Simulation summary

r2SCAN molecular dynamics run on Si(111), with one H on each top Si atom, then modified (added H: 1.7 per nm²), recoil ejection of SiH from the surface, kick along the outward normal to the group SiH as a whole, which has 3 Si-Si bonds to the surface and whose Si lies 1.50 Å below the highest atom, 1.15 nm² cell at 0 K, one trajectory after a recoil of 9.896 eV finished: atomic-sphere magnetic moment of the SiH group at t = 6.73 fs = 0.00 Bohr magnetons, atomic-sphere magnetic moment of the SiH group at t = 13.92 fs = 0.00 Bohr magnetons, atomic-sphere magnetic moment of the SiH group at t = 22.43 fs = 0.00 Bohr magnetons, atomic-sphere magnetic moment of the SiH group at t = 33.52 fs = 0.00 Bohr magnetons, atomic-sphere magnetic moment of the SiH group at t = 47.79 fs = 0.33 Bohr magnetons, atomic-sphere magnetic moment of the SiH group at t = 70.28 fs = 0.28 Bohr magnetons